First-principles data

r2SCAN+rVV10 run on AgGeTeSe (P4mm) finished: Bader volume averaged over Ag sites = 20.1 Å3, Bader volume averaged over Ge sites = 18.9 Å3, Bader volume averaged over Te sites = 31.3 Å3, Bader volume averaged over Se sites = 26.5 Å3
r2SCAN+U run on MnV4O12 (C2) finished: Bader volume averaged over Mn sites = 6.6 Å3, Bader volume averaged over V sites = 7.4 Å3, Bader volume averaged over O sites = 15.9 Å3
r2SCAN+U run on NaNiF4 (P21/c) finished: Bader volume averaged over Na sites = 8.2 Å3, Bader volume averaged over Ni sites = 7.2 Å3, Bader volume averaged over F sites = 14.0 Å3
r²SCAN run on CrCoIr2 (Amm2) finished: Bader volume averaged over Cr sites = 9.2 Å3, Bader volume averaged over Co sites = 10.7 Å3, Bader volume averaged over Ir sites = 16.3 Å3